{"compound": "ordered Ta0.25Nb0.75N", "space_group": "P-6m2, no. 187", "system": "O replacing N (next to 6 Nb), 6.25% O", "method": "GGA-PBEsol", "cell length a [angstrom]": 2.952, "c lattice constant [angstrom]": 11.09, "doped-site bond distance d_avg, averaged over the 6 nearest neighbours [angstrom]": 2.225, "change in average atomic volume [%]": 0.238}
{"compound": "HfZrSe4", "space_group": "C2/m", "method": "PBE+D3(BJ)", "cell length a [angstrom]": 25.04, "cell length b [angstrom]": 3.730, "c lattice constant [angstrom]": 6.446, "D_calc [g/cm3]": 6.685, "average nearest-neighbor distance [angstrom]": 2.671, "∠(a, c) of the conventional cell [degrees]": 104.9}